Calculated properties

At the ωB97M-V/SMD//B3LYP-D4 level, the aqueous cleavage of the Si-Si bond of SiH(OSiH3)2-SiH3 (a cluster model of silicon's native oxide) by OH⁻ with N(CH3)4⁺ (3 extra explicit H2O, [preassociated etchant] = 1 M, associative mechanism) (remark: this method missed its lab check) shows a Gibbs energy of the product complex relative to the separated reactants (25 °C) of -135.7 kJ/mol.

According to PBE0-D3(BJ)/SMD//B3LYP-D4, the aqueous cleavage of the Si-Si bond of Si(OH)3-Si(SiH3)(GeH3)2 (a cluster model of SiGe) by F⁻ (3 further explicit waters, etchant at 1 mol/L, associative path) (remark: this method missed its lab check) has a Gibbs energy of the product complex relative to the separated reactants (25 °C) of -52.2 kJ/mol.

At the r2SCAN-D4/SMD//B3LYP-D4 level, Zr-O bond breaking by HF(aq) plus H3O⁺(aq) in ZrO2 modeled as a Zr(OH)3-OZr(OH)3 cluster (3 additional explicit water molecules, 1 M preassociated etchant, incoming ligand binds to the metal first) (remark: this method missed its lab check; includes the metal's uptake of water; the metal may hold too few waters; forms with a further bridge, which can be much lower, were left out) shows a Gibbs energy of the product complex relative to the separated reactants (25 °C) of -149.1 kJ/mol.

According to PBE0-D3(BJ)/SMD//B3LYP-D4, the aqueous cleavage of the Si-Si bond of SiH3-SiH3 (a cluster model of silicon) by water (6 further explicit waters, in pure water, associative path) (remark: this method missed its lab check) has a Gibbs energy of the product complex relative to the separated reactants (25 °C) of -37.7 kJ/mol.

At the PBE0-D3(BJ)/SMD//B3LYP-D4 level, the wet-etch step in which aqueous HF2⁻ breaks the Si-O bond of the SiO2 cluster model SiF3-OSi(OH)3 (2 additional explicit water molecules, 1 M etchant, associative mechanism) (remark: this method missed its lab check) shows a Gibbs energy of the product complex relative to the separated reactants (25 °C) of -39.2 kJ/mol.

At the ωB97M-V/C-PCM//B3LYP-D4 level, aqueous Ti-O scission with F⁻ as the etching species (TiF3-OTi(OH)3 cluster for TiO2) (microsolvated by 3 extra waters, 1 mol/L etchant, metal binds the entering ligand first) (remark: this method missed its lab check; includes the metal's uptake of water; the metal may hold too few waters; forms with a further bridge, which can be much lower, were left out) shows a Gibbs energy of the product complex relative to the separated reactants (25 °C) of -68.7 kJ/mol.

At the ωB97M-V/SMD//B3LYP-D4 level, Ge–O bond cleavage in Ge(OH)-OGeOH (a cluster model of GeO) by HF in aqueous solution (3 additional explicit water molecules, 1 M etchant, associative mechanism) (remark: this method missed its lab check) shows a Gibbs energy of the product complex relative to the separated reactants (25 °C) of -24.9 kJ/mol.

At the DLPNO-CCSD(T)/CBS//B3LYP-D4 plus ωB97M-V/SMD solvation level, the aqueous cleavage of the In-P bond of In(OH)2(H2O)-PH2 (a cluster model of InP) by HF (3 further explicit waters, etchant at 1 mol/L, a path on which the metal first binds the new group) (remark: this method missed its lab check; includes the metal's uptake of water; the metal may hold too few waters) shows a Gibbs energy of the product complex relative to the separated reactants (25 °C) of -0.5 kJ/mol.